Task: estimate the r²SCAN result for MgZnO2 in P4/nmm (at 4 GPa).
Answer: lattice constant a 2.977 Å, lattice constant c 8.419 Å, density 5.416 g/cm³, mean distance to the nearest neighbour 2.086 Å, shortest distance from O to its first shell of neighbours 2.078 Å and longest distance from O to its first shell of neighbours 2.133 Å

Q: What does r²SCAN+SOC give for Ga3AlP2Bi2 in R3m?
A: The energy of formation is -0.13 eV per atom.

Q: What does PBEsol give for ordered GaAs0.5Sb0.5 in P3m1?
A: The lowest optical phonon at the zone centre (negative if imaginary) is 36.34 cm⁻¹.

Task: estimate the DD-RSH-CAM+SOC result for AgScSnO4 in I-4.
Answer: calculated smallest direct gap 4.993 eV

Task: estimate the PBEsol result for Nb2Fe in P-3m1 (at 2.5 GPa) (remark: without LO-TO splitting).
Answer: top optical phonon 268 cm⁻¹

Task: estimate the TM result for rutile MoO2 in P42/mnm (+3.6% shear strain between [110] and [001]).
Answer: calculated band gap 0.00 eV

Task: estimate the PET-MAD-S 1.6 (machine-learned potential) result for ScGaO3 in R32.
Answer: elastic constant C44 84.13 GPa, Poisson's ratio (Hill average) 0.308, longitudinal speed of sound in a polycrystal 7.995 km/s, transverse speed of sound in a polycrystal 4.210 km/s and elastic Debye temperature 636.4 K

Task: estimate the LDA result for CsPbBiI6 in P312 (remark: doubtful: it relaxed to a cell whose proportions differ from the given one's by over 8%).
Answer: bulk modulus 14 GPa

Q: What does rVV10 give for GeIBr2 in C2/m (at 6 GPa)?
A: The lowest optical phonon at the zone centre (negative if imaginary) is 38.54 cm⁻¹.

Task: estimate the PBEsol result for BaCuZnAl in R3m.
Answer: density of states within about 0.2 eV of the Fermi level 0.596 states/eV per atom, mean Fermi velocity 4.554 10⁵ m/s, shear modulus (Hill average) 23.43 GPa, Young's modulus (Hill average) 60.70 GPa, elastic constant C11 119.4 GPa and elastic constant C12 36.13 GPa

Task: estimate the vdW-DF2 result for BiGeTe2 in R-3m.
Answer: lowest optical phonon at the zone centre (negative if imaginary) -44.03 cm⁻¹

Q: What does r²SCAN give for CdMg7S5Se3 in P3m1?
A: The lowest optical phonon at the zone centre (negative if imaginary) is 26.08 cm⁻¹, the mean electronic relative permittivity is 4.131, the long-wavelength refractive index (mean over directions) is 2.032 and the birefringence (extraordinary less ordinary index) is -0.001.

Q: What does HISS give for δ-Al3Ni2 in P-3m1 (-3% uniaxial strain along [11-20], other dimensions held) (remark: without LO-TO splitting)?
A: The top optical phonon is 406 cm⁻¹.

Task: estimate the rev-vdW-DF2 result for Sr2PdPtAs2 in Pc (remark: doubtful: it includes the strain energy of another functional's geometry).
Answer: energy of formation -0.96 eV per atom

Q: What does optPBE-vdW give for Cd3Be4S6Se in R3m?
A: The volume is 19.7 Å³ per atom.

Q: What does r²SCAN give for SnSe3 in P4/mmm?
A: The volume is 24.6 Å³ per atom.